Simulation summary

Calculations on NH3* + I* → NH2* + HI* on Mo(321) with rev-vdW-DF2 (remark: this method missed its lab check) yield an activation energy Ea (reference: reactants adsorbed separately) of 1.50 eV.

Calculations on Mg-doped SrHfO3 perovskite (1 Mg replacing Sr per 8 f.u.) (stress-free, space group Pm, pseudocubic axes a ≤ b ≤ c) with PBEsol on r²SCAN+rVV10 geometries (remark: not checked against measurements) yield an avg. Sr Born effective charge (BEC, aa component) of 2.49 e, a mean Sr BEC along b of 2.51 e, an average Born effective charge of Sr along the c axis of 2.48 e, an avg. Mg Born effective charge (BEC, aa component) of 2.25 e, a mean Mg BEC along b of 1.99 e and an average Born effective charge of Mg along the c axis of 2.19 e.

With r²SCAN molecular dynamics, we obtain for the recoil ejection of Cl from the surface of initially bare monoclinic HfO2(-111), then modified (O replaced by 2 Cl: 0.8 per nm²) (kick along the outward normal to the Cl atom, which has 2 Cl-Hf bonds to the surface and lies 0.20 Å below the highest atom, 1.31 nm² cell at 0 K, one trajectory after a recoil of 6.731 eV) (remark: the fragment may still share charge with the slab where its flight was stopped) a ΔE_pot at 8.86 fs of 0.65 eV, a ΔE_pot at 18.65 fs of 1.74 eV, a ΔE_pot at 27.64 fs of 2.56 eV, a ΔE_pot at 39.58 fs of 3.33 eV, a ΔE_pot at 52.81 fs of 3.89 eV and a ΔE_pot at 64.81 fs of 4.23 eV.

Calculations on an O atom (bonded to 3 Ga and 1 Zn; to 2 Ga and 1 Zn without the defect; 3.66 Å from the defect) at interstitial H (charge -1; as a hydroxyl; nearest metals Zn at 2.3 Å, In at 2.5 Å, In at 2.6 Å, In at 2.7 Å and In at 2.9 Å) in a-InGaZnO4 obtained at a quenching rate of 270 K ps⁻¹ with HSE06 on r²SCAN geometries (remark: such values missed their lab check; a learned potential made the glass; metals trap two of the electrons, and in HSE06 such forms are almost never as stable as charge +1) yield a C_Q (e²qQ/h) of ¹⁷O of 2.72 MHz.

Calculations on a Zn atom (bonded to 4 O; 2.89 Å from the defect) at an O vacancy (charge 0; the missing O was bonded to 2 In and 2 Zn; nearest metals Zn at 1.7 Å, In at 1.8 Å, In at 2.1 Å, Zn at 2.9 Å and Zn at 3.5 Å) in amorphous In-Zn-O with In:Zn = 1:2 with HSE06 on r²SCAN geometries (remark: such values missed their lab check; a learned potential made the glass; it may ionize in a larger cell) yield a ⁶⁷Zn quadrupolar coupling constant C_Q of -29.7 MHz.

Calculations on F_i at the Σ5 (310)[001] STGB in NiAl (CsCl type) (number of solute atoms per unit GB area = 1.29 nm⁻²) with r2SCAN meta-GGA (remark: not checked against measurements) yield a lowest segregation energy relative to the same kind of site in bulk NiAl (negative if bound) of -2.26 eV.

With harmonic transition-state theory on RPBE//rev-vdW-DF2, we obtain for the surface step RhF* -> Rh* + F* on MnP-type RhSi (011), Si-terminated, in the b < a < c axis setting a log10 of the backward rate constant in site⁻¹ s⁻¹ at 300 °C and unit coverages of 4.5.

Calculations on Cl on O's site in monoclinic ZrO2 in P21/c (charge 0, spin 1/2, on the O site with 3 Zr at a mean 2.09 Å, about C1 symmetry, nucleus: Zr with 6 O at 2.10 to 2.27 Å and 1 Cl at 2.44 Å, with the most spin) with HSE06 hybrid DFT (remark: hardly checked against measurements for such a metal; much of the isotropic part may be the PAW potential's error; the isotropic part is numerically unsure by about 3 MHz; the orbital term is left out, and may be large; the isotropic part lacks core polarization) yield a ⁹¹Zr isotropic hyperfine coupling constant of 60.0 MHz.

With r2SCAN meta-GGA, we obtain for a Zn atom (bonded to 4 O; 2.69 Å from the defect) (the lower in shift of 2 such) at an O vacancy holding one H (charge +1; as H on metal; the missing O was bonded to 2 In and 1 Zn; nearest metals Zn at 1.8 Å, In at 2.1 Å, Zn at 2.7 Å, In at 2.7 Å and Zn at 2.9 Å) in amorphous In-Zn-O with In:Zn = 1:3 (remark: not checked against measurements; a learned potential made the glass; includes a lasting rearrangement of the glass; without the cell's charged background, about 0.2 eV higher per unit of positive charge; with the core hole its sign may differ) an initial-state chemical shift of the Zn 1s binding energy from its mean in the defect-free film of -0.18 eV and an initial-state chemical shift of the Zn 1s XPS binding energy from the same atom's defect-free value of 0.14 eV.

With ωB97X-D3(BJ), we obtain for the activated complex through which NH3 oxidatively adds to Ru(CO)3 in the gas phase to yield RuH(NH2)(CO)3 (on the singlet surface) an absolute frequency of the imaginary mode of 1181 cm⁻¹ and a sum of Hirshfeld atomic charges Σq over the fragment from reactant 1 of 0.08 e.

Calculations on the aqueous-phase reaction [Zr(OH)2(H2O)6]²⁺ + C3H4O4 → [Zr(C3H3O4)(OH)(H2O)5]²⁺ + 2 H2O (ligand, in any protonation state: malonate) with r²SCAN-D4/SMD//B3LYP-D4 with 12 explicit outer waters (remark: not checked against measurements, and ωB97M-V/SMD's mean absolute error on binding constants is 1.8 log units) yield a base-10 logarithm of the equilibrium constant at 25 °C of 1.0.

Calculations on the gas-phase reaction Pt(CO)3(PF3) → Pt(CO)2(PF3) + CO with CCSD(T)//PBE0-D3(BJ) (remark: not checked against measurements) yield a bond dissociation enthalpy at 298 K of 58.5 kJ/mol.